Simulation summary

Calculations on Fe3Pt6Ni2Ag intermetallic (C2/m) (biaxially strained by +1.2% in the (010) plane) with EAM (force field) yield an E_strain of 3.525 meV atom⁻¹ and an average in-plane stress (σxx + σyy)/2 (tensile > 0) of 3.565 GPa.
Calculations on Sn2Ti2S5Te3 (Pm) (biaxially strained by +1.2% in the (001) plane) with DFT (LDA) yield a mean density of states in a window of roughly ±0.4 eV centred on EF of 0.388 states/eV per atom.
With rev-vdW-DF2, we obtain for Sn2SbNbO6 (Pmm2) a ΔEf of -1.78 eV per atom.
Calculations on Li2InPb intermetallic (Fm-3m) with MACE-MPA-0 (machine-learned potential) yield a mean atomic volume of 21.5 A^3/atom.